Simulation summary

Formula; Symmetry; System; Method; Remark; Result
N2 adsorbed on Mo(110) with a precoverage of 2.7 CH2CHCH2 nm⁻²; -; slab cell with a surface area of 1.12 nm²; rev-vdW-DF2; this method missed its lab check on clean surfaces; "chemisorption or physisorption energy (negative if bound) -1.67 eV; ΔΔE_ads vs. clean surface (positive = weaker binding) -0.07 eV"
bare InP(110); -; "Cl atom (bonded to Mo; Cl-Mo 2.42 Å) of intact adsorbed MoO2Cl2, coverage 0.68 per nm²"; r2SCAN ΔSCF on r2SCAN+rVV10 geometries; "its lab check passed, but had no case like this; less sure, as electrons probably drifted into a level that the hole pulls down"; Cl 2p3/2 binding energy (referenced to the vacuum level of the adsorbate-free surface, calibrated to one measured line) 203.09 eV
ordered Hf0.5Zr0.5O2; Pc; zirconium–oxygen divacancy (v_Zr–v_O), at an O site coordinated by 1 Hf and 2 Zr (mean distance 2.11 Å), magnetic moment 1 μB in charge state +1 and 0 μB in charge state 0, metastable configuration in charge state +1; HISS; such values missed their lab check; "vertical photoluminescence energy for electron capture at charge +1 3.46 eV; vertical optical transition energy for electron ionization at q = 0 6.44 eV"
O_i in a-InGaZnO4; -; at a site where it rests at charge 0 as a peroxide ion, with O bonded to Ga at 2.05 Å, and O bonded to In at 2.15 Å, In at 2.21 Å, In at 2.65 Å; HSE06; "a learned potential made the glass; not checked against measurements, and a related check on crystals missed; a single hole may be bound too weakly; one site in one model; includes a lasting rearrangement of the glass"; "(-/2-) thermodynamic transition level below the conduction band edge 1.13 eV; (-/2-) thermodynamic transition level above the valence band edge 1.35 eV"
a 5-atom Zn cluster on Ru(0001), with a full layer of H in fcc hollows; -; lowest form found, unreacted with the surface; RPBE; "the same calculation in r2SCAN+rVV10 missed its lab check; a larger cell may hold a lower, longer shape"; "per-atom energy with the bulk metal as zero 0.42 eV; average binding energy per atom of the supported cluster, free-atom reference (positive = bound) 0.32 eV; dissociation energy into adsorbed 3-atom and 2-atom clusters 0.41 eV"
isolated Cu adatom on a 1T-HfSe2 monolayer; -; -; transition-state theory on HSE06//r2SCAN+rVV10 with r2SCAN+rVV10's prefactor; "the same calculation in r2SCAN+rVV10 missed its lab check on barriers; the program warned about an electronic state; may depend on the cell and k-mesh"; "k_hop per path along the easiest direction (T = 25 °C) 84000 s⁻¹; k_hop per path along the easiest direction (T = 100 °C) 2.8e+06 s⁻¹; k_hop per path along the easiest direction (T = 250 °C) 1.5e+08 s⁻¹; k_hop per path along the easiest direction (T = 400 °C) 1.4e+09 s⁻¹"
SiH4 on Ni/Si-terminated NiSi(111) with 2.6 preadsorbed PF3 per nm²; -; slab cell with a surface area of 1.16 nm²; RPBE//rev-vdW-DF2; the same calculation in rev-vdW-DF2 missed its lab check on clean surfaces; "chemisorption or physisorption energy (negative if bound) 0.31 eV; ΔΔE_ads vs. clean surface (positive = weaker binding) 0.18 eV"
β-Si3N4 (0001) with surface densities of 6.0 nm⁻² for OH and 6.0 nm⁻² for NH; -; "C atom (in C12H33HfN4; bonded to 3 H and N; C-N 1.48 Å) of reacted Hf(NEtMe)4 (turned into C12H33HfN4 (with H from the slab, on O)), coverage 0.67 × 10¹⁴ cm⁻²"; PBEsol ΔSCF on r2SCAN+rVV10 geometries; "its lab check passed, but had no case like this; the surface is metastable, as it has a lower form; other products may be lower"; C 1s binding energy (referenced to the vacuum level of the adsorbate-free surface, calibrated to one measured line) 291.58 eV
ZrN (zirconium mononitride); Fm-3m; constant hydrostatic P = 4 GPa, tension ∥ [111], other σ_ij relaxed, σ and ε referenced to the state under P alone; r2SCAN; -; "lateral strain ε_lat normal to the plane containing the load axis and [1-10] at 1% longitudinal tensile strain -0.3 %; lateral strain ε_lat normal to the plane containing the load axis and [1-10] at 2.5% longitudinal tensile strain -0.7 %; lateral strain ε_lat normal to the plane containing the load axis and [1-10] at 5% longitudinal tensile strain -1.4 %; lateral strain ε_lat normal to the plane containing the load axis and [1-10] at 7.5% longitudinal tensile strain -2.0 %; lateral strain ε_lat normal to the plane containing the load axis and [1-10] at 10% longitudinal tensile strain -2.5 %; lateral strain ε_lat normal to the plane containing the load axis and [1-10] at 12.5% longitudinal tensile strain -3.0 %"
a bilayer of H-MoSeTe (Te-Mo-Se from the bottom) on H-MoSeTe (Se-Mo-Te from the bottom) sliding from AbA BcB to AbA CaC stacking; -; sites lettered from the bottom, anions in capitals; LDA; not checked against measurements; "2D elastic coefficient C11 for an individual layer 110.0 N/m; 2D elastic coefficient C12 for an individual layer 22.2 N/m"
adsorbate-free Ir(111); -; "band of the rock of CH2 bonded to two C (mixed with the rock of CH3 bonded to C; the higher in wavenumber of 2 such; one mode per cell) at the reacting site after the step Ru(EtCp)2 → C14H17Ru* + H* (Ru(EtCp)2 dissociates at a C-H bond of an ethyl's CH3), 1.0 nm² per periodic cell"; rev-vdW-DF2; "not checked against measurements; the product may have lower forms"; out-of-plane IR intensity per cell 0.0 km/mol
amorphous In-Zn oxide (In:Zn = 2:1); -; "In atom (bonded to 5 O; 3.98 Å from the defect) at interstitial H (charge +1; as a hydroxyl; nearest metals In at 2.6 Å, In at 2.6 Å, In at 2.7 Å, Zn at 2.8 Å and Zn at 2.9 Å)"; LAK on r2SCAN geometries; "such values missed their lab check, which had only other elements; a learned potential made the glass"; ¹¹⁵In NMR quadrupolar coupling parameter C_Q 311 MHz